trigonal LiSrZnF6 in P312, trigonal, (11-20)-oriented surface, film 10.3 angstroms in thickness | HSE (remark: doubtful: it includes the strain energy of another functional's geometry) | E_surf: 0.35 J m-2
trigonal ordered InP0.5Sb0.5 in P-3m1, trigonal, (10-10)-oriented surface, film 3.4 angstroms in thickness | PET-OMat-S (machine-learned potential) | E_surf: 0.35 J m-2
monoclinic NaSnF2Br in P2_1/m, monoclinic, (010)-oriented surface, film 6.1 angstroms in thickness | DFT-LDA (remark: doubtful: it includes the strain energy of another functional's geometry) | E_surf: 0.32 J m-2
trigonal LaRuSbO6 in P312, trigonal, (11-20)-oriented surface, film 5.3 angstroms in thickness | MACE-MPA-0 (machine-learned potential) | E_surf: 0.83 J m-2
tetragonal YCuP in I4_1md, tetragonal, (110)-oriented surface, film 6.9 angstroms in thickness | r²SCAN | E_surf: 1.43 J m-2
trigonal FrK2H3 in P-3m1, trigonal, (11-20)-oriented surface, film 8.3 angstroms in thickness | r²SCAN | E_surf: 0.25 J m-2
tetragonal ErMn2Ge2 in I4/mmm, tetragonal, (100)-oriented surface, film 3.9 angstroms in thickness | r²SCAN (remark: doubtful) | E_surf: 1.26 J m-2
orthorhombic Ag2Cu3Al8 in Cmmm, orthorhombic, (110)-oriented surface, film 20.5 angstroms in thickness | MACE-MPA-0 (machine-learned potential) | E_surf: 0.85 J m-2
monoclinic Ir3Zn7 in C2/m, monoclinic, (100)-oriented surface, film 20.0 angstroms in thickness | BEEF-vdW (remark: doubtful: it includes the strain energy of another functional's geometry) | E_surf: 1.59 J m-2
tetragonal MgAg2GeO4 in I-4, tetragonal, (100)-oriented surface, film 5.0 angstroms in thickness | HSE (remark: doubtful: it includes the strain energy of another functional's geometry) | E_surf: 0.82 J m-2
rhombohedral ordered In0.5Al0.5Te in R3m, rhombohedral, (11-20)-oriented surface, film 6.1 angstroms in thickness | GGA-PBEsol | E_surf: 0.33 J m-2
hexagonal Y2ZrIr3 in P6_3/mmc, hexagonal, (10-10)-oriented surface, film 9.8 angstroms in thickness | HSEsol (remark: doubtful: it includes the strain energy of another functional's geometry) | E_surf: 2.05 J m-2
Ta4Mo5 in I4/mmm, (110) surface, 13.6 Å film | r²SCAN | E_surf: 2.84 J m-2
BiGaO3 in R-3, (11-20) surface, 10.3 Å film | r2SCAN+D3(BJ)-ATM | E_surf: 0.82 J m-2
monoclinic Au3Cu2 in C2/m, monoclinic, (001)-oriented surface, film 13.4 angstroms in thickness | PET-MAD-S 1.6 (machine-learned potential) | E_surf: 1.17 J m-2 [observed: Cu0.4Au0.6 (alloy): mean surface energy 0.91 J/m² (1123 K)]
tetragonal Ti2VSn in P4/mmm, tetragonal, (110)-oriented surface, film 9.3 angstroms in thickness | HSE (remark: doubtful: it includes the strain energy of another functional's geometry) | E_surf: 1.81 J m-2
orthorhombic Cu6Zn5Al in Cmmm, orthorhombic, (010)-oriented surface, film 6.3 angstroms in thickness | r2SCAN+rVV10 | E_surf: 1.63 J m-2
triclinic SbAlTe3 in P-1, triclinic, (100)-oriented surface, film 8.1 angstroms in thickness | r²SCAN | E_surf: 0.08 J m-2
trigonal GaAl2N3 in P31m, trigonal, (10-10)-oriented surface, film 14.1 angstroms in thickness | GGA-PBEsol | E_surf: 2.16 J m-2
trigonal RhPt2Ga2 in P-3m1, trigonal, (10-11)-oriented surface, film 8.8 angstroms in thickness | GGA-PBEsol | E_surf: 1.62 J m-2
rhombohedral Sc3ZnN in R-3c, rhombohedral, (10-10)-oriented surface, film 3.5 angstroms in thickness | PET-OMAD-S+D3(BJ) (machine-learned potential) | E_surf: 1.95 J m-2
tetragonal ZrMnGe2 in P4/nmm, tetragonal, (100)-oriented surface, film 11.2 angstroms in thickness | PET-OMat-S (machine-learned potential) | E_surf: 1.71 J m-2
orthorhombic SrNi2Si in Pmmn, orthorhombic, (100)-oriented surface, film 6.0 angstroms in thickness | GGA-PBEsol | E_surf: 1.44 J m-2
tetragonal BaMn2Bi2 in I4/mmm, tetragonal, (100)-oriented surface, film 6.8 angstroms in thickness | GGA-PBEsol (remark: not the ground state) | E_surf: 0.65 J m-2